Calculated properties

We ran r2SCAN on Ga_Si defect near the interface between amorphous SiO₂ and the amorphous InGaZnO₄ beneath it (5.7 Å deep in the a-SiO₂ layer measured from interface 2, bonded to 4 O) (remark: one site in one model; involves a charge at which the stack's own anions bond to each other; the same calculation in HSE06 missed its lab check) and found that its Fermi level above the amorphous InGaZnO₄ VBM at which charge states +1 and -1 have equal formation energy is 0.27 eV.

We ran r2SCAN on interstitial O near the a-Al₂O₃/a-InGaZnO₄ interface (0.9 Å from interface 2 in a-Al₂O₃, bonded to 2 O for q = +2 and to 3 Al for q = -2) (remark: one site in one model; a metastable level in HSE06; the glass itself may hold the carrier; the same calculation in HSE06 missed its lab check) and found that its Fermi level above the amorphous InGaZnO₄ VBM at which charge states -1 and -2 have equal formation energy is 1.07 eV.